Within HSE06 (relaxed in HSE06) + transition-state theory with r2SCAN prefactors, O-site vacancy in 1:5 In:Ga amorphous oxide (cation atomic ratio) (mean over samples) (remark: a learned potential made the glass; not checked against measurements) is found to have a log D (base 10, D in cm²/s) at 100 °C with E_F pinned at the CBM and trapping in the 0 charge state of -25.1, a log D (base 10, D in cm²/s) at 200 °C with E_F pinned at the CBM and trapping in the 0 charge state of -20.0, a log D (base 10, D in cm²/s) at 300 °C with E_F pinned at the CBM and trapping in the 0 charge state of -16.7 and a log D (base 10, D in cm²/s) at 400 °C with E_F pinned at the CBM and trapping in the 0 charge state of -14.4.
The reaction AsH3(g) → AsH2* + H* (dissociative adsorption) at the two atoms of one dimer (bare Si and bare Si) on clean Si(001)-2×1 with a single Sn atom at the nearest non-bonded equivalent surface site (2.36 nm² slab cell) was studied in HSE06-D3(BJ)//r2SCAN+rVV10 (remark: r2SCAN+rVV10 missed its lab check on barriers), where its E_TS relative to separated reactants equals -0.51 eV and its reverse barrier equals 2.05 eV.
Os on the Zr site (Os_Zr) in monoclinic ZrO2 (space group P21/c, monoclinic) (total magnetization (μB): 3 for q = +1, 2 for q = 0) was studied in HSE, where its (1+/0) CTL above the VBM equals 2.77 eV and its (1+/0) CTL below the CBM equals 2.52 eV.
Within r2SCAN+rVV10 on rescaled r2SCAN geometries, migration of the H interstitial in hexagonal Re (space group P63/mmc, hexagonal) (remark: the same calculation in r2SCAN missed its lab check on activation energies) is found to have a diffusion barrier along [001] without ZPE correction of 0.47 eV and an E_m along [001] (incl. r2SCAN ZPE) of 0.55 eV.